HSE06 hybrid DFT run on Nb4Sr3O12 (space group #204), W atom occupying a Nb lattice site (WNb), 1 in 8 finished: substitution energy = 2.7 eV
PET-OMat-S (machine-learned potential) run on GaAgMgCa (space group #216), Li atom occupying an Ag lattice site (LiAg), 1 in 8 finished: substitution energy = 0.1 eV
r2SCAN meta-GGA run on hafnium germanate (space group #15), N atom occupying an O lattice site (NO), 1 in 16 finished: substitution energy = 4.8 eV
r2SCAN meta-GGA run on Au3BaSi (space group #11), As atom occupying a Si lattice site (AsSi), 1 in 6 finished: substitution energy = 0.2 eV
GGA-PBEsol run on SrZrCu10 (space group Pmmm), Zn substituting for Cu (site 2 of 5), 1 in 20 finished: substitution energy = -0.3 eV
r2SCAN meta-GGA run on Al2BeSiN4 (space group #121), Hg atom occupying an Al lattice site (HgAl), 1 in 16 finished: substitution energy = 8.1 eV
rev-vdW-DF2 run on Au3Ni2Ti3 (space group #189), Hg atom occupying an Au lattice site (HgAu), 1 in 9 (remark: doubtful: it includes the strain energy of another functional's geometry) finished: substitution energy = 0.8 eV
GGA-PBEsol run on ZrSiO4 (space group I41/amd), C substituting for O, 1 in 24 finished: substitution energy = 8.9 eV
HSE06 hybrid DFT run on Zr2Pd9Ge (space group P4/mmm), Sc substituting for Zr, 1 in 4 finished: substitution energy = -0.5 eV
optB88-vdW run on tantalum(IV) selenide (space group #187), Cl atom occupying a Se lattice site (ClSe) (site 1 of 4), 1 in 24 (remark: doubtful: it includes the strain energy of another functional's geometry) finished: substitution energy = -0.9 eV
r2SCAN+rVV10 run on K2MnF6 (space group Fm-3m), Cs substituting for K, 1 in 8 finished: substitution energy = 0.2 eV
HSE06 hybrid DFT run on lanthanum(III) tungstate (space group #15), Ru atom occupying a W lattice site (RuW) (4-fold site), 1 in 6 (remark: doubtful) finished: substitution energy = 6.4 eV
r2SCAN+rVV10 run on PtTe (space group #166), Ir atom occupying a Pt lattice site (IrPt), 1 in 14 (remark: doubtful) finished: substitution energy = 0.9 eV
r2SCAN meta-GGA run on trizinc divanadate (space group #64), Nb atom occupying a vanadium lattice site (Nb_{V}), 1 in 4 finished: substitution energy = -0.7 eV
r2SCAN+D3(BJ) run on Sr2SiS4 (space group #11), Te atom occupying a S lattice site (TeS) (site 2 of 3), 1 in 16 finished: substitution energy = 1.4 eV
r2SCAN meta-GGA run on AgLa5Mg4 (space group #123), Li atom occupying an Ag lattice site (LiAg), 1 in 4 finished: substitution energy = 0.7 eV
SevenNet-l3i5 (machine-learned potential) run on Sn4SbAs2 (space group #121), In atom occupying a Sb lattice site (InSb), 1 in 5 finished: substitution energy = 0.4 eV
rSCAN run on In3O4 (space group I41/amd), Sn substituting for In (4-fold site), 1 in 12 (remark: doubtful: it includes the strain energy of another functional's geometry) finished: substitution energy = 0.4 eV
r2SCAN meta-GGA run on Au2Pd3Cr (space group #12), W atom occupying a Cr lattice site (WCr), 1 in 6 (remark: not the ground state; doubtful) finished: substitution energy = 0.4 eV
HSE06+D3(BJ) run on WTaSSe3 (space group #164), P atom occupying a Se lattice site (PSe) (site 2 of 3), 1 in 18 finished: substitution energy = 1.6 eV
DFT-LDA run on Al4TaTi (space group #63), Ag atom occupying a Ti lattice site (AgTi), 1 in 6 (remark: doubtful: it includes the strain energy of another functional's geometry) finished: substitution energy = 1.7 eV
HSE06 hybrid DFT run on V2MgO4 (space group #141), Nb atom occupying a Mg lattice site (Nb_{Mg}), 1 in 4 (remark: not the ground state; doubtful: it includes the strain energy of another functional's geometry) finished: substitution energy = 3.1 eV
SCAN run on Bi4As2S3 (space group #164), Ge atom occupying an As lattice site (GeAs), 1 in 8 (remark: doubtful: it includes the strain energy of another functional's geometry) finished: substitution energy = 1.2 eV
r2SCAN meta-GGA run on hexagonal hafnium diboride, Br atom occupying a B lattice site (BrB), 1 in 16 finished: substitution energy = 9.9 eV
GGA-PBEsol run on GaAu4La2Ge3 (space group #115), Si atom occupying a Ga lattice site (SiGa), 1 in 4 finished: substitution energy = 0.3 eV
r2SCAN meta-GGA run on CsLi2BaBr5 (space group P4/mmm), S substituting for Br (6-fold site), 1 in 20 finished: substitution energy = 3.1 eV
r2SCAN+D3(BJ)-ATM run on AlGa6Sb7 (space group #44), Ge atom occupying a Ga lattice site (GeGa) (site 2 of 3), 1 in 12 (remark: doubtful) finished: substitution energy = 1.3 eV
vdW-DF3-opt2 run on Nb2HfSe6, Ta atom occupying a Nb lattice site (TaNb) in a sheet, 1 in 6 (remark: doubtful: it includes the strain energy of another functional's geometry) finished: substitution energy = -0.1 eV
r2SCAN+SOC run on Al3Cu3Ni2 (space group #189), Zn atom occupying an Al lattice site (ZnAl), 1 in 9 (remark: doubtful: it includes the strain energy of another functional's geometry) finished: substitution energy = 0.7 eV
HSE06 hybrid DFT run on Hf4O (space group #15), Zr atom occupying a Hf lattice site (ZrHf) (14-fold site), 1 in 24 finished: substitution energy = -0.1 eV
MS-PBEl run on Pd3Ag5 (space group Cmmm), In substituting for Ag (site 2 of 3), 1 in 20 (remark: doubtful: it includes the strain energy of another functional's geometry) finished: substitution energy = -1.4 eV
r2SCAN meta-GGA run on CrB-type ScSi, Na substituting for Sc, 1 in 14 finished: substitution energy = 2.4 eV